CuS2Zn in P3m1
functional: r²SCAN
crystal density: 4.35 g cm⁻³
decomposition energy (negative if stable): 56 meV atom⁻¹
cohesive energy of the solid: 3.40 eV/atom
D(EF): 0.46 per eV per atom

Ba5Fe4Ga2O21Si3Sr in P2
functional: r2SCAN+U
crystal density: 4.64 g cm⁻³

Sb2Se3 in C2/m
functional: r2SCAN+rVV10
crystal density: 5.75 g cm⁻³
decomposition energy (negative if stable): 16 meV atom⁻¹
cohesive energy of the solid: 3.01 eV/atom
experiment: Sb2Se3 (Pnma): cohesive energy 2.82 eV per atom (heats of formation); Sb2Se3 (orthorhombic, Pnma): density 5.81 g/cm³

Cs3KPd2C4 in Cm
functional: r²SCAN
crystal density: 4.12 g cm⁻³
cohesive energy of the solid: 4.20 eV/atom